First-principles data

r²SCAN+rVV10 with PBEsol's Born charges and ε∞ run on perovskite KNbO3, (111) film at +2% biaxial strain, space group Cm, pseudocubic axes a ≤ b ≤ c, single domain at 0 K and fixed strain (remark: this method missed its lab check) finished: large-signal out-of-plane permittivity over ±1 MV/cm = 29.6, out-of-plane induced polarization at 1 MV/cm (stiffer sense) = 2.53 μC cm⁻², dielectric energy storage density under 1 MV/cm perpendicular to the film for the stiffer field sign = 1.25 J/cm³